{"compound": "hexagonal W3VS8", "space_group": "P-6m2, #187", "method": "rev-vdW-DF2", "mass density [g/cm3]": 6.701, "mean nearest-neighbour (NN) spacing [angstrom]": 2.400, "unit-cell parameter a [angstrom]": 3.168, "c-axis lattice parameter [angstrom]": 24.48, "average distance from the V site to its 6 nearest neighbors [angstrom]": 2.353}